{"formula": "(0001) surface of fluorinated α-Al2O3, 15.3 F atoms/nm²", "case": "ligand transfer F* + AlCl(CH3)2 → Cl* + AlF(CH3)2, which hands Cl to a top Al atom (originally bonded to 3 O and 3 F), lateral cell area of 1.37 nm²", "xc": "rev-vdW-DF2//r2SCAN+rVV10", "remark": "not checked against measurements; a surface atom is also pulled from its site; the product has a lower form", "reaction energy at infinite separation of both reactants and products [eV]": 2.26, "E_des of the gaseous product [eV]": 1.64}
{"formula": "(Ca, Ti)-codoped w-GaN with Ca on 16.7% and Ti on 16.7% of cation sites", "case": "(0001) film, +2% biaxial strain, one Ga32Ca8Ti8N48 SQS, single-domain", "xc": "r²SCAN", "remark": "the same calculation in r2SCAN+rVV10 missed its lab check", "out-of-plane d33,f of a substrate-clamped film [pm/V]": 6.64}
{"formula": "Pt (platinum)", "sg": "Fm-3m, cubic", "case": "freestanding 4.07-nm-thick (111)-oriented thin film, 18-atomic-layer-thick film", "xc": "r2SCAN on rescaled PBEsol geometries", "remark": "this method missed its lab check on elements' work functions", "electron work function [eV]": 5.78}
{"formula": "removal of OAc from gaseous TaCl4(OAc) to leave TaCl4", "xc": "ωB97M-V//ωB97X-D3(BJ)", "remark": "not checked against measurements", "bond strength (BDE, 0 K) [eV]": 4.32}
{"formula": "amorphous phase of InGaZnO4 (3 K/ps quench)", "case": "Zn atom (with a share of the trapped electrons; neighbours O at 1.97, 2.04 and 2.12 Å; nearest metal Ga at 2.55 Å; 1.8 Å from the defect) at an O vacancy (charge 0; the missing O was bonded to 2 Ga and 2 Zn; nearest metals Ga at 1.5 Å, Zn at 1.8 Å, Zn at 1.9 Å, Ga at 2.4 Å and Zn at 3.5 Å)", "xc": "HSE06 ΔSCF on r2SCAN geometries", "remark": "not checked against measurements; a learned potential made the glass", "Zn 2p core-level binding energy shift relative to the Zn average in the defect-free film [eV]": 0.22}
{"formula": "arsenic replacing one molybdenum atom 4.6 Å below the tetragonal MoSi2(110) surface terminated by molybdenum and silicon", "xc": "BEEF-vdW on rescaled rev-vdW-DF2 geometries", "remark": "the same calculation in rev-vdW-DF2 missed its lab check on pure metals", "reaction energy of As-for-Mo substitution by AsH3 gas, with 3/2 H2(g) and solid Mo as by-products [eV]": 4.54}
{"formula": "amorphous gallium zinc oxide with an atomic Ga:Zn ratio of 1:5", "case": "O atom (bonded to 4 Zn at 1.89 to 2.00 Å), quenched, defect-free, sample ID 1", "xc": "r²SCAN", "remark": "such values missed their lab check; a learned potential made the glass", "¹⁷O quadrupolar coupling constant C_Q [MHz]": -1.30, "asymmetry parameter of the nuclear quadrupole interaction": 0.16}
{"formula": "CF2 on fluorinated cubic bixbyite Y2O3(111) with F_br at 3.1 nm⁻²", "case": "coverage 0.52 per nm², reacted: split into CF (on O and Y) and F (on Y), 1 C-F bond opened", "xc": "rev-vdW-DF2//r2SCAN+rVV10", "remark": "not checked against measurements; other products may be lower", "reaction energy for chemisorption from the gas, with reaction at the surface (negative = exothermic) [eV]": -3.05}
{"formula": "organosilicate glass (SiCOH) with CH2 as a quarter of its bridges (modelled as Si32C16O48H32)", "case": "reaction Si-O + HF → Si-F + H-O of one molecule with one Si-O bond, at one 1.63 Å bond picked as typical, with the attacked Si bonded to 4 O, and the leaving O to 2 Si at an angle of 144° to the bond", "xc": "r2SCAN+rVV10", "remark": "barely checked against measurements; the glass is a bond-switching model; probably about 0.2 eV too low, to judge by coupled cluster on molecules; the highest of 2 saddles", "E(TS) − E(free molecule) − E(empty glass) [eV]": 1.02, "ΔE‡ relative to the molecule's lowest minimum beside the bond [eV]": 1.53}
{"formula": "amorphous HfSiO4", "case": "reaction Hf-O + HCl → Hf-Cl + H-O of one molecule with one Hf-O bond, at one 1.95 Å bond picked for a low product, with the attacked Hf bonded to 6 O, and the leaving O to 2 Hf at an angle of 107° to the bond", "xc": "r2SCAN+rVV10", "remark": "this method missed its lab check on reaction energies; a learned potential made the glass; other bonds change too; the search is unsure in glasses with a metal; the molecule splits at another bond first; the attacked bond doesn't fully break", "G(products) − G(reactants) at 25 °C with each gas at 1 bar [eV]": -0.90, "G(products) − G(reactants) at 400 °C with each gas at 1 bar [eV]": -0.35, "G(products) − G(reactants) at 900 °C with each gas at 1 bar [eV]": 0.35}
{"formula": "gas-phase protolysis Ir(acac)(CO)2 + H2O2 → Ir(OOH)(CO)2 + Hacac", "case": "Hacac: acetylacetone (enol), acac: acetylacetonate", "xc": "ωB97X-D3(BJ)", "Ir–O interatomic distance for the bond that reacts in the first reactant [Å]": 2.04, "MBO(Ir–O) for the reacting bond in the first reactant": 0.94, "Hirshfeld charge of Ir in the first reactant [e]": 0.09, "R_H–O (reacting bond in reactant 2) [Å]": 0.97, "H-O Mayer BO (reacting bond, reactant 2)": 0.98}
{"formula": "alpha-quartz SiO2", "sg": "P3221", "case": "Ag on Si's site, charge -2, spin 1/2, about C2 symmetry, nucleus: Ag with 4 O at 1.98 to 2.19 Å, part of the defect and with the most spin", "xc": "DD-PBE0 on HSE06 geometries", "net unpaired spin inside the atomic Voronoi polyhedron [electrons]": 0.653}